DFT results

crystal  case  theory  remark  result
CHC(O)CHCC(C)CC(ads) on Ru(10-11)  -  RPBE//rev-vdW-DF2  the same calculation in rev-vdW-DF2 missed its lab check  reaction energy to form it from the gases CH4, H2O and H2 12.36 eV
Ni(cyclo[C(CHCH3)CHCHCHCH])(EtCp) adsorbed on Ni/Si-terminated NiSi(111)  -  optB88-vdW//rev-vdW-DF2  the same calculation in rev-vdW-DF2 missed its lab check; some starts fell apart, so it may be short-lived  ΔEf (vs. Ni(s), CH4(g), H2(g)) 11.90 eV
SiHCl adsorbed on Si-terminated IrSi(011) (axes b < a < c)  -  optB88-vdW//rev-vdW-DF2  the same calculation in rev-vdW-DF2 missed its lab check  reaction energy to form it from the gases SiH4, HCl and H2 -2.25 eV
near-interface V_N, Si3N4 on the polar faces of Al0.25Ga0.75N  1.4 Å from the N-face Al0.25Ga0.75N (000-1) interface (interface 2) into the amorphous Si3N4, bonded to 3 Si, EF at the Al0.25Ga0.75N VBM, N2-molecule reservoir  r²SCAN  one site in one model; not converged with the cell's size; not checked against measurements  formation energy of the defect with charge q = -1 5.26 eV
N_O in a-InGaZnO4  avg. of 3 sites, 3 In + 1 Ga around the defect anion, EF = E_CBM, vs. ½N2 and ½O2  HSE  a learned potential made the glass; not checked against measurements, and a related check on crystals missed; a single hole may be bound too weakly  formation energy at charge 0 5.05 eV
CH2CH(CH2)OH adsorbed on Ir(111)  -  optB88-vdW//rev-vdW-DF2  the same calculation in rev-vdW-DF2 missed its lab check  reaction energy to form it from the gases CH4, H2O and H2 1.74 eV
Mo(NH)(OH)Cl2 adsorbate on the mixed molybdenum/nitrogen termination of beta-Mo2N(001)  -  rev-vdW-DF2  this method missed its lab check; the program warned about an electronic state  formation energy referenced to solid Mo and gas-phase HCl, NH3, H2O and H2 -5.14 eV
Mo(CH3NCH2)(ads) on Si-terminated MoSi2(112), tetragonal phase  -  optB88-vdW//rev-vdW-DF2  the same calculation in rev-vdW-DF2 missed its lab check  reaction energy to form it from solid molybdenum and gaseous CH4, NH3 and H2 1.33 eV
CH3CH(CH3)NC(CH3)O adsorbed on Co(0001)  -  rev-vdW-DF2  this method missed its lab check  formation energy relative to CH4(g), H2O(g), NH3(g) and H2(g) 3.26 eV
atomic Al adsorbed on Al-terminated θ-CuAl2(001) precovered with 2.7 dmap per nm²  1.83 nm² cell, dmap: 1-dimethylamino-2-propoxide  r2SCAN+rVV10//rev-vdW-DF2  the same calculation in rev-vdW-DF2 missed its lab check on clean surfaces; the surface itself rearranges; the search may have missed a lower arrangement of the layer  E_form relative to bulk Al 0.37 eV
O vacancy near the interfaces of HfO2 over SiO2 on Si(001)  4.5 Å into the amorphous HfO2 from interface 2, the first interface of SiO2 with HfO2, at a site bonded to 3 Hf, Fermi level at the VBM of Si, against O2 molecules  HISS  one site in one model; a nearby site is lower; a lower state of another sort isn't counted; not converged with the cell's size; not checked against measurements  formation energy of the defect with charge q = +1 5.33 eV
CH3C(CH)NH2(ads) on Rh(111)  -  RPBE//rev-vdW-DF2  the same calculation in rev-vdW-DF2 missed its lab check  reaction energy to form it from the gases CH4, NH3 and H2 3.32 eV
interstitial O2 in an amorphous In–Ga–Zn oxide with atomic ratio In:Ga:Zn = 1:4:1  for EF at the CB minimum and a reservoir of O2 gas, at the edge of a void where it settles at charge 0 as triplet O2, one O having zero metal coordination and its partner attached to In at 2.62 Å  HSE06 (relaxed in HSE06)  a learned potential made the glass; not checked against measurements, and a related check on crystals missed; without dispersion; one site in one model  formation energy at charge -1 0.40 eV; formation energy at charge -2 -0.47 eV
TaHCp2 adsorbed on N-terminated ε-TaN(10-11)  -  r2SCAN+rVV10//rev-vdW-DF2  the same calculation in rev-vdW-DF2 missed its lab check; a pose with a barely broken bond is lower; some starts fell apart, so it may be short-lived  ΔEf (vs. Ta(s), CH4(g), H2(g)) 9.08 eV
F dopant at the O site of amorphous Ga-Zn-O with cation ratio Ga:Zn = 1:5  EF = EC, relative to ½F2 and ½O2, O site with Zn neighbors at 1.82, 2.05, 2.12 and 2.18 Å in the pristine host  HISS  a learned potential made the glass; not checked against measurements; one site in one model  formation energy at charge +1 -0.38 eV; formation energy at charge -1 -0.57 eV
CH3CH(CH3)NC(CH3)NC(CH3)2O(ads) on Cu(111)  -  r2SCAN+rVV10//rev-vdW-DF2  the same calculation in rev-vdW-DF2 missed its lab check  formation energy relative to CH4(g), NH3(g), H2O(g) and H2(g) 7.02 eV